{"compound": "Ca2Mg3Cu", "space_group": "P63/mmc", "method": "r²SCAN", "ħω_p [eV]": 4.42, "Fermi velocity vF (rms) [×10⁵ m/s]": 5.10, "λ × ρ0 [×10⁻¹⁶ Ω m²]": 14.5, "smallest intraband plasma frequency [eV]": 4.30, "maximum plasma frequency [eV]": 4.65, "ρλ product along the best axis [×10⁻¹⁶ Ω m²]": 14.4}